Calculated properties

r²SCAN gives the calcium indium aluminum telluride CaInAlTe$_{4}$ in No. 125 a conduction-band effective mass of 0.22 m0.
r2SCAN+rVV10 gives Ba$_{2}$GeO$_{4}$ in No. 70 a conduction-band effective mass of 0.40 m0.
DFT-LDA predicts that Sb3GaSe2S2Te2 in Cm (remark: doubtful) has a conduction-band effective mass of 0.25 m0.
r2SCAN+D3(BJ)-ATM predicts that Ba2Lu2O5 in Ima2 has a conduction-band effective mass of 0.53 m0.
DFT-LDA gives CaSb$_{2}$SnO$_{6}$ in No. 146 a conduction-band effective mass of 0.93 m0.
r²SCAN gives the calcium scandium gold oxide Ca$_{2}$ScAuO$_{6}$ in No. 225 (remark: doubtful) a conduction-band effective mass of 0.51 m0.
r²SCAN gives Ba2Sc2Ag2S4TeSe in Amm2 a conduction-band effective mass of 0.99 m0.
r²SCAN predicts that Ag$_{2}$Cd$_{2}$In$_{2}$TeSe$_{5}$ in No. 1 (remark: doubtful: the gap is so narrow that the bands may be inverted) has a conduction-band effective mass of 0.06 m0.